First-principles data

Br3 F1 Na4 in Pm-3m, #221; PBE (remark: doubtful: the cell and its end members may not have kept one structure); mixing energy relative to NaF and NaBr in the Fm-3m structure: 117.7 meV/atom
Na4BrF3 in Pm-3m; PET-OMAD-S (machine-learned potential) (remark: doubtful: the cell and its end members may not have kept one structure); mixing energy relative to NaF and NaBr in the Fm-3m structure: 196.3 meV/atom